DFT results

monoclinic Ga2O3, Mn atom occupying a Ga lattice site, charge +1, spin 3/2, on the Ga site with 6 O at a mean 2.00 Å, about Cs symmetry, nucleus: Mn with 6 O at 1.87 to 1.97 Å, part of the defect and with the most spin; DD-PBE0 on HSE06 geometries; local spin population from Voronoi analysis: 2.997 electrons
diamond cubic Si, Ru interstitial defect, charge +1, spin 1/2, about D2d symmetry, nucleus: Ru with 10 Si at 2.44 to 2.77 Å, part of the defect and with the most spin; DD-PBE0 on HSE06 geometries; local spin population from Voronoi analysis: 0.481 electrons
4H-SiC, pair made of an O atom occupying a C lattice site and a B atom occupying a C lattice site, 4H polytype, charge 0, spin 1/2, on the hexagonal site of C and the quasi-cubic site of C, about Cs symmetry, nucleus: Si with 4 C at 1.86 to 1.89 Å, 2.9 Å from the atom with the most spin, mean of 2 alike; DD-PBE0 on HSE06 geometries; local spin population from Voronoi analysis: 0.026 electrons
monoclinic HfO2 (P21/c), Co interstitial defect, charge +2, spin 1/2, about Ci symmetry, nucleus: Hf with 7 O at 2.02 to 2.27 Å, 3.29 Å from the atom with the most spin, mean of 2 alike; PBEsol on HSE06 geometries; local spin population from Voronoi analysis: 0.000 electrons
beta-Si3N4 (P63/m), Mg on Si's site next to interstitial H, charge 0, spin 1/2, about Cs symmetry, nucleus: Si with 4 N at 1.73 to 1.74 Å, 3.33 Å from the atom with the most spin, mean of 2 alike; r2SCAN on HSE06 geometries; local spin population from Voronoi analysis: 0.001 electrons
cubic GaP, vacant P site, charge 0, spin 1/2, about Cs symmetry, nucleus: P with 4 Ga at 2.35 to 2.38 Å, 4.57 Å from the atom with the most spin, mean of 2 alike; PBEsol on HSE06 geometries (remark: this charge is never the stable one); local spin population from Voronoi analysis: 0.041 electrons
α-quartz SiO2 (P3221), pair made of a Ge atom occupying a Si lattice site and a F atom occupying an O lattice site, charge 0, spin 1/2, about C1 symmetry, nucleus: Si with 4 O at 1.61 to 1.62 Å, 2.98 Å from the atom with the most spin; DD-PBE0 on HSE06 geometries; local spin population from Voronoi analysis: 0.001 electrons
zinc-blende SiGe (F-43m), interstitial Fe, an ordered alloy, charge 0, spin 1, about Td symmetry, nucleus: Si with 4 Ge at 2.40 Å, 9.9 Å from the atom with the most spin, mean of 12 alike; DD-PBE0 on HSE06 geometries; local spin population from Voronoi analysis: 0.000 electrons
zinc-blende GaAs (F-43m), As antisite on the Ga site, charge +1, spin 1/2, about Td symmetry, nucleus: Ga with 4 As at 2.44 to 2.47 Å, 2.47 Å from the atom with the most spin, mean of 12 alike; r2SCAN on HSE06 geometries; local spin population from Voronoi analysis: 0.005 electrons
cubic Y2O3 (Ia-3), interstitial O, charge -1, spin 1/2, about C1 symmetry, nucleus: Y with 7 O at 2.25 to 2.46 Å, 2.46 Å from the atom with the most spin; DD-PBE0 on HSE06 geometries (remark: this charge is never the stable one); local spin population from Voronoi analysis: 0.005 electrons
rutile SnO2 (P42/mnm), Fe atom occupying a Sn lattice site, charge +1, spin 3/2, about D2h symmetry, nucleus: O with 1 Fe at 1.93 Å and 2 Sn at 2.12 Å, 1.93 Å from the atom with the most spin, mean of 2 alike; r2SCAN on HSE06 geometries (remark: the ground state is unsure); local spin population from Voronoi analysis: 0.013 electrons
InGaZnO4 (P2/m), Hf on In's site next to a vacancy of In, Ga and Zn ordered in rows, charge -1, spin 1/2, on the In site with 6 O at a mean 2.19 Å and the In site with 6 O at a mean 2.19 Å, about C1 symmetry, nucleus: Hf with 6 O at 1.96 to 2.25 Å, part of the defect, 5.24 Å from the atom with the most spin; PBEsol on HSE06 geometries; local spin population from Voronoi analysis: 0.000 electrons
Si2N2O (Cmc21), Al on Si's site next to interstitial H, charge +1, spin 1/2, about C1 symmetry, nucleus: Si with 1 O at 1.60 Å and 3 N at 1.70 to 1.77 Å, 1.77 Å from the atom with the most spin; r2SCAN on HSE06 geometries; local spin population from Voronoi analysis: -0.010 electrons
w-AlN, C atom occupying an Al lattice site, charge 0, spin 1/2, about Cs symmetry, nucleus: Al with 4 N at 1.87 to 2.00 Å, 3.08 Å from the atom with the most spin, mean of 2 alike; r2SCAN on HSE06 geometries; local spin population from Voronoi analysis: 0.014 electrons
wurtzite GaN (P63mc), Ga on N's site, charge +3, spin 1/2, about Cs symmetry, nucleus: Ga with 2 N at 2.13 Å and 3 Ga at 2.38 to 2.39 Å, part of the defect and with the most spin; hybrid DFT (HSE06) (remark: this charge is never the stable one); local spin population from Voronoi analysis: 0.328 electrons; s-orbital spin population in the atom's PAW sphere: 0.027 electrons; p-orbital spin population in the atom's PAW sphere: 0.210 electrons; integrated d spin density inside the atomic PAW sphere: 0.004 electrons
monoclinic ZrO2 (P21/c), Fe atom occupying a Zr lattice site, charge +1, spin 5/2, about C1 symmetry, nucleus: Fe with 6 O at 1.80 to 2.22 Å, part of the defect and with the most spin; r2SCAN on HSE06 geometries; local spin population from Voronoi analysis: 3.466 electrons